First-principles data

Calculations on atomic H adsorbed on Mo(110) precovered with 2.3 C6H6 per nm² (1.75 nm² cell) with rev-vdW-DF2 (remark: this method missed its lab check on clean surfaces; the clean surface's cell may differ in width) yield a change in adsorbate binding energy from the clean surface (positive = weakened, negative = strengthened) of 0.02 eV. With r²SCAN-D4/SMD//B3LYP-D4, we obtain for the aqueous cleavage of the In-O bond of In(OH)2(H2O)-OSn(OH)3 (a cluster model of an oxide of In, Ga, Zn or Sn, such as IGZO or ITO) by H2O2 (keeping its O-O bond) (3 additional explicit H₂O, etchant at 1 mol L⁻¹, path starting with binding of the new group at the metal center) (remark: this method missed its lab check; includes the metal's uptake of water; the metal may hold too few waters; forms with a further bridge, which can be much lower, were left out) a ΔG_RC relative to isolated reactants (T = 25 °C) of -76.3 kJ mol⁻¹, a G_rel of the 1st TS (forming In–O bond, 25 °C, zero at separated reactants) of -69.3 kJ mol⁻¹, a relative Gibbs energy of intermediate 1 (bond intact, new group other than H2O on the metal center, 25 °C, separated reactants = 0) of -85.1 kJ mol⁻¹, a ΔG‡ of TS2 (2 H transfers) measured from the separated reactants at 25 °C of -86.1 kJ mol⁻¹, a Gibbs energy of the 2nd intermediate with respect to the infinitely separated reactants at 25 °C (bond retained, new group other than water coordinated to the metal) of -88.5 kJ mol⁻¹ and a Gibbs free energy of TS3 (In-O bond cleavage) relative to the separated reactants at 25 °C of -53.4 kJ mol⁻¹. With PBEsol + Boltzmann transport with a constant mean free path, we obtain for SnRhLu (P-62m) (r²SCAN geometry) (remark: the same calculation in r2SCAN missed its lab check) an ordinary Hall coefficient for B ∥ a and ω_cτ ≪ 1 at 295 K (R_H < 0 for electrons) of 1.26 ×10⁻¹⁰ m³/C, a R_H (ordinary, B → 0, B ∥ c, T = 295 K, negative if electron-like) of 6.96 ×10⁻¹⁰ m³/C and an ordinary Hall effect (OHE) coefficient averaged over orientations at 295 K (weak field, negative for electrons) of 3.16 ×10⁻¹⁰ m³/C. Calculations on the Al(111)/w-AlN(0001)/Al(111) capacitor in short circuit (ferroelectric: 10 cation layers, single domain, electrodes: FCC Al strained to the ferroelectric, interfaces: abrupt) with r²SCAN+rVV10 (remark: not checked against measurements; an electrode reconstructed) yield a zero-field out-of-plane polarisation of the structure at the film centre, referenced to the layered hexagonal structure of 135.4 μC cm⁻², an electric displacement at the centre of the film of 135.5 μC cm⁻² and an out-of-plane strain at the film centre with respect to bulk constrained to the same in-plane lattice of 0.1 %. With r²SCAN+rVV10, we obtain for a free-standing (100) film of 6 cation layers cut from non-polar orthorhombic (Pbcn) HfO2 (indexed on a 4.9 × 5.7 × 5.2 Å cell, at +3% biaxial strain, bare) (remark: not checked against measurements) a mean cation Bader charge Q_B in cation layer 1 from the surface, averaged over the upper and lower faces of 2.54 e, a mean cation Bader charge Q_B in cation layer 2 from the surface, averaged over the upper and lower faces of 2.66 e and a mean cation Bader charge Q_B in cation layer 3 from the surface, averaged over the upper and lower faces of 2.67 e. With CCSD(T)//PBE0-D3(BJ), we obtain for the gas-phase reaction ScF3 + H2O → ScF2(OH) + HF (remark: not checked against measurements) a heat of reaction at 298 K (ΔH, negative if exothermic) of 44.7 kJ mol⁻¹. With DFT-PBEsol, we obtain for Cl at the coincidence interface of Mo(110) with Ti(0001) (one solute atom per 1.05 nm², matched at 15:14 surface cells, rotated by 0.4°, Ti strained by 1.4% and -0.6%) (remark: the same calculation in r2SCAN missed its lab check; an idealized interface, with no sites tried inside the Ti; the partner has distorted; a lower, rearranged form isn't counted) an effect of solute on work of separation, per solute atom, Rice-Wang (positive = cohesion-enhancing, negative = embrittling), Mo-side fracture surface carrying the solute of -4.09 eV. With B2GP-PLYP-D3(BJ)//ωB97X-D3(BJ), we obtain for the gas-phase dissociative electron attachment e⁻ + AlMe3(NHMe2) → AlMe2(NHMe2)⁻ + CH3 (remark: not checked against measurements) a thermochemical onset at 0 K of 3.50 eV. With binary-encounter-Bethe (BEB) theory on Hartree-Fock orbitals with an ωB97M-V threshold, we obtain for gaseous Ru(OMe) (name: methoxoruthenium) (remark: not checked against measurements; Hartree-Fock's electronic state may differ from DFT's) a 8 eV total electron ionisation (EI) cross-section of 0.0441 Å², a 10 eV total electron ionisation (EI) cross-section of 0.390 Å², a 12 eV total electron ionisation (EI) cross-section of 1.13 Å², a 15 eV total electron ionisation (EI) cross-section of 2.47 Å², a 20 eV total electron ionisation (EI) cross-section of 4.82 Å² and a 30 eV total electron ionisation (EI) cross-section of 7.91 Å². Calculations on an O atom (neighbours Ga at 1.93 Å (which has 3 O), Ga at 1.93 Å (4 O), Zn at 2.00 Å (5 O), Zn at 2.12 Å (4 O); 2.09 Å from the defect) at an O vacancy (charge +1; the missing O was bonded to 2 Ga and 1 Zn; nearest metals Ga at 1.6 Å, Zn at 1.8 Å, Ga at 2.0 Å, Ga at 3.3 Å and Ga at 3.4 Å) in amorphous oxide with a metal composition of In:Ga:Zn = 1:1:4 with DFT (r2SCAN) (remark: a learned potential made the glass; it may ionize in a larger cell; this form is never the stable one in HSE06) yield a s-orbital spin population in the atom's PAW sphere of 0.007 electrons and a spin-up minus spin-down p occupancy of the atom's PAW sphere of 0.030 electrons. With r²SCAN ΔSCF on HSE06 geometries, we obtain for a Si atom (bonded to 1 O at 1.64 Å, 1 H at 1.65 Å and 2 Si at 2.33 to 2.35 Å; bonded to the added H; 2.8 Å into the Si from the interface) at an O vacancy with added H (charge +1; 1.3 Å into the Si from the interface) in a stack of SiO2 on (001) silicon (model 2) (remark: atoms' shifts narrowly missed their lab check; one small model of the interface; the frozen core made Si's shifts 12% too large in test molecules) a Si 2p chemical shift relative to the same atom in the absence of the defect of 0.98 eV. Calculations on the reaction CH2C(C)CHO* + O* → CH2C(C)CO* + OH* on Ru(10-15) with harmonic transition-state theory on RPBE//rev-vdW-DF2 yield a log10(k_f/s⁻¹) at 200 °C, per site at unit coverages of -8.9, a log10(k_f/s⁻¹) at 300 °C, per site at unit coverages of -5.1, a log10(k_f/s⁻¹) at 400 °C, per site at unit coverages of -2.4 and a log10 of the reverse rate constant in s⁻¹ at 300 °C, per site at unit coverages of -0.8. Calculations on gaseous WF2(OH) (name: difluoro(hydroxo)tungsten) with ωB97X-D3(BJ) (remark: a ground state's spin is unsure) yield a Hirshfeld charge on W of 0.64 e, a Hirshfeld partial charge on each fluorine atom of -0.24 e, a q_Hirshfeld(OH) of -0.15 e, a Hirshfeld spin population on the W atom of 2.72, a Hirshfeld atomic spin population of each F of 0.09 and a Hirshfeld N_α − N_β for the hydroxo ligand of 0.10. Calculations on polar orthorhombic (Pca21) HfO2 with Gd on 6.25% of the cation sites and Ta on 6.25% of the cation sites (stress-free, one quasi-random Hf28Gd2Ta2O64 cell, uniform polarization reversal with the polar and spacer layers swapping roles) with DFT-PBEsol (remark: not checked against measurements) yield an energy of the switched state relative to the initial state, with the dopant sites unchanged of -2.1 meV per formula unit and a P_sp (half the switching charge along c) of 53.9 μC cm⁻². Calculations on MoO2Cl2* → MoOCl2* + O* on the Si-terminated Mo5Si3(110) surface with rev-vdW-DF2 (remark: the saddle has no imaginary mode on a rigid slab; the barrier may be too low, as DFT didn't follow the whole path; it probably has a faster way to split) yield a Mo-O bond length in the transition state (breaking bond) of 2.71 Å, a q_Bader(ads) at the TS of -2.54 e and a zero-point energy contribution to the forward activation barrier of -0.02 eV. With r²SCAN+rVV10, we obtain for the reaction Si-O + H2O → Si-OH + H-O of one molecule with one Si-O bond in glassy SiO2 (TS structure for a 1.63 Å scissile bond chosen as representative, where the attacked silicon has 4 O ligands and the leaving oxygen binds 2 Si at 142° to the bond) (remark: a learned potential made the glass) a Bader effective charge of the Si being attacked of 3.26 e, a Bader effective charge of the departing O atom of -1.53 e, a partial charge (Bader) on the molecule's O of -1.39 e and a q_Bader(transferred H) of 0.68 e.